Calculated properties

r2SCAN+rVV10 gives the band of the symmetric C-H stretch of CH3 bonded to C (3 modes per cell) at the reacting site after the step O-H* + Hf(OEt)4 → O-Hf(OEt)3* + EtOH on Q³ α-cristobalite SiO2(101) surface (4.9 SiOH nm⁻²) (supercell cross-section 1.6 nm²) (remark: not checked against measurements; the product may have lower forms) an IR intensity per cell with the field normal to the surface of 11 km/mol. r2SCAN+rVV10 gives the band of the Mo-O stretch of O bonded to Mo and Si (one mode per cell) at the reacting site after the step MoO2Cl2 → MoO2Cl* + Cl* on clean p(2×2)-reconstructed Si(100) surface with asymmetric dimers (supercell cross-section 1.2 nm²) (remark: not checked against measurements; the product may have lower forms) an IR intensity per cell with the field normal to the surface of 0.3 km/mol.